Calculated properties

GaN, strontium dopant on a gallium site, direction-averaged, defect charge -1, carrier-phonon scattering not included / r2SCAN + T-matrix and Boltzmann transport (remark: this method missed its lab check on dopants that give free carriers; the defect's scattering is probably a little low) / lattice thermal conductivity at 300 K (1e17 defects/cm³) 239 W/(m K) / lattice thermal conductivity at 300 K (1e18 defects/cm³) 231 W/(m K) / lattice thermal conductivity at 300 K (1e19 defects/cm³) 191 W/(m K) / lattice thermal conductivity at 300 K (1e20 defects/cm³) 98.9 W/(m K) / lattice thermal conductivity at 300 K (1e21 defects/cm³) 31.4 W/(m K)
*CH$_2$CH(CH)O + *O → *CHCH(CH)O + *OH on Ir(211) / harmonic transition-state theory on rev-vdW-DF2 (remark: this method missed its lab check on barriers) / log10 of the forward rate constant in s⁻¹ (200 °C, per site at unit coverages) -2.3 / log10 of the forward rate constant in s⁻¹ (300 °C, per site at unit coverages) 0.4 / log10 of the forward rate constant in s⁻¹ (400 °C, per site at unit coverages) 2.3 / log10 of the backward rate constant in s⁻¹ (300 °C, per site at unit coverages) -1.1
Al(111) with 0.9 F/nm² on the terrace, etch step *AlF + *F → AlF2(g) (the Al is an adatom, and takes F from the terrace), surface unit cell of 1.10 nm² / transition-state theory on RPBE//r2SCAN+rVV10 (remark: not checked against measurements; the products lie above the transition state; the saddle may be that of another motion) / log10 of the rate constant of crossing the barrier in s⁻¹ (from the start of the path, 25 °C) 11.5 / log10 of the rate constant of crossing the barrier in s⁻¹ (from the start of the path, 250 °C) 11.8 / log10 of the rate constant of crossing the barrier in s⁻¹ (from the start of the path, 600 °C) 12.0
Ru(C6H6)(chd) adsorbed on Ru(0001) precovered with 7.5 NH per nm², 1.59 nm² cell, chd: 1,3-cyclohexadiene / r2SCAN+rVV10//rev-vdW-DF2 (remark: the same calculation in rev-vdW-DF2 missed its lab check on clean surfaces; it binds differently on the clean surface) / change in adsorption energy from the clean surface (positive if weaker) 1.05 eV